At the PBEsol level, the (112̄0) surface plane of rhombohedral BaAg₂Al in No. 166 (11.4 Å thick) shows an E_surf of 0.9 J m⁻². According to LDA+SOC, the (110) surface plane of rock salt PbPo (11.6 Å thick) (remark: doubtful: it includes the strain energy of another functional's geometry) has an E_surf of 0.4 J m⁻². At the r2SCAN level, the (110) surface of VNi5 in C2/m (6.3 Å film) shows an E_surf of 2.8 J m⁻². According to PBEsol, the (110) surface of BaSr2CrF8 in P-1 (7.1 Å film) has an E_surf of 0.3 J m⁻². According to r2SCAN+rVV10, the (112̄0) surface plane of trigonal CsFeGaF₆ in No. 149 (5.4 Å thick) (remark: doubtful: it includes the strain energy of another functional's geometry) has an E_surf of 0.4 J m⁻². At the HISS+SOC level, the (100) surface plane of tetragonal ordered In₀.₂Al₀.₈Sb in No. 119 (6.6 Å thick) (remark: doubtful: it includes the strain energy of another functional's geometry) shows an E_surf of 0.7 J m⁻². According to PBEsol, the (101) surface plane of tetragonal BaMg₂Bi₂ in No. 139 (8.8 Å thick) has an E_surf of 0.5 J m⁻². At the HISS level, the (11-20) surface of NbWSi2C4 in P3m1 (4.7 Å film) (remark: doubtful: it includes the strain energy of another functional's geometry) shows an E_surf of 2.1 J m⁻².